DFT results

formula  symmetry  case  theory  remark  energy of formation [eV]
BaGeO$_5$Zr  C2/c  neutral $\mathrm{V_{Ba}}$, pure-element reservoirs, 32-atom supercell  r2SCAN  -  10.13
Bi$_2$O$_5$Sr$_2$  P2$_1$/c  neutral $\mathrm{V_{O}}$ (site 2 of 3), pure-element reservoirs, 36-atom supercell  WC  doubtful: it includes the strain energy of another functional's geometry  3.22
GaMg$_3$Zn$_8$  Cm  neutral $\mathrm{V_{Zn}}$ (site 5 of 6), pure-element reservoirs, 36-atom supercell  PBEsol  -  0.21
La$_2$Pt$_2$Y  P4/mbm  neutral $\mathrm{Y_{La}}$, pure-element reservoirs, 30-atom supercell  vdW-DF-C09  doubtful: it includes the strain energy of another functional's geometry  -0.04